DFT results

crystal & symmetry & expt. & method & result \\
\hline
cubic TiNb intermetallic & Fd$\bar{3}$m & - & DFT (PBE) & volumetric mass density 6.60 g/cm3; cohesive energy per atom 6.09 eV atom⁻¹; electronic density of states at the Fermi level N(E$_F$) 1.86 per eV per atom \\
monoclinic Ca$_2$Pd$_2$In intermetallic & C2/c & - & r2SCAN meta-GGA & volumetric mass density 5.91 g/cm3; energy above the convex hull of competing phases -42 meV/atom; cohesive energy per atom 3.72 eV atom⁻¹; electronic density of states at the Fermi level N(E$_F$) 0.28 per eV per atom \\
tetragonal iron(III) oxide-hydroxide & I4$_1$md & FeO(OH) (orthorhombic): density 4.26 g/cm³ (298 K) & r2SCAN meta-GGA & volumetric mass density 3.75 g/cm3; energy above the convex hull of competing phases 104 meV/atom; cohesive energy per atom 4.51 eV atom⁻¹ \\
rhombohedral LaLuSe$_2$ (lanthanum lutetium selenide) & R$\bar{3}$m & - & r2SCAN meta-GGA & volumetric mass density 7.79 g/cm3; cohesive energy per atom 5.36 eV atom⁻¹; electronic density of states at the Fermi level N(E$_F$) 0.44 per eV per atom \\
tetragonal La$_2$ScP$_2$ (lanthanum scandium phosphide) & P4/nmm & - & r2SCAN meta-GGA & volumetric mass density 4.93 g/cm3; cohesive energy per atom 5.15 eV atom⁻¹; electronic density of states at the Fermi level N(E$_F$) 0.59 per eV per atom \\
GdRu4Si4 & P4/nmm & - & DFT (PBE) & volumetric mass density 8.25 g/cm3; energy above the convex hull of competing phases 83 meV/atom; cohesive energy per atom 6.13 eV atom⁻¹; electronic density of states at the Fermi level N(E$_F$) 0.54 per eV per atom \\
Pd3Cu4 & R-3m & - & r2SCAN meta-GGA & volumetric mass density 10.11 g/cm3; cohesive energy per atom 3.92 eV atom⁻¹; electronic density of states at the Fermi level N(E$_F$) 0.40 per eV per atom \\
hexagonal GdRu$_3$Si$_2$ (gadolinium ruthenium silicide) & P6/mmm & - & DFT (PBE) & volumetric mass density 8.76 g/cm3; energy above the convex hull of competing phases 96 meV/atom; cohesive energy per atom 6.15 eV atom⁻¹; electronic density of states at the Fermi level N(E$_F$) 0.81 per eV per atom \\